Calculated properties

Within LAK, CaO$_6$V$_2$ (P$\bar{3}$1m, trigonal) (remark: doubtful: it includes the strain energy of another functional's geometry) is found to have a ΔE$_f$ of -2.80 eV per atom. When CaO6V2 (C2/m) is measured, the formation enthalpy is -2329.3 kJ/mol, or -2.6824 eV/atom (single crystal, 298 K).
AsGa$_6$Sb$_5$ (R3, rhombohedral) was studied in PET-OMAD-S (machine-learned potential), where its ΔE$_f$ equals -0.14 eV per atom.
NiPtSe$_2$ (Pnnm, orthorhombic) was studied in vdW-DF2 (remark: doubtful: it includes the strain energy of another functional's geometry), where its ΔE$_f$ equals 0.18 eV per atom.
C$_{16}$H$_{24}$I$_4$CuN$_2$ (C2, monoclinic) was studied in DFT-r2SCAN (remark: doubtful: it includes the strain energy of another functional's geometry), where its ΔE$_f$ equals -0.20 eV per atom.
Within DFT-r2SCAN, AuCuF$_6$ (R$\bar{3}$, rhombohedral) is found to have a ΔE$_f$ of -1.34 eV per atom.
Within PET-OMAD-S (machine-learned potential), Zr4Ta4SiGe3 (Pm) is found to have a ΔE$_f$ of -0.72 eV per atom.
BaFeLaO$_6$Sr (F$\bar{4}$3m, cubic) was studied in DFT (LDA) (remark: not the ground state; doubtful: it includes the strain energy of another functional's geometry), where its ΔE$_f$ equals -2.73 eV per atom.
AgO$_4$PZn (I$\bar{4}$, tetragonal) was studied in SevenNet-0 (machine-learned potential), where its ΔE$_f$ equals -1.64 eV per atom.